First-principles data

TiVC₂ (110) surface in P4/mmm, 16.8 Å slab | GGA-PBEsol | E_vac − EF 4.17 eV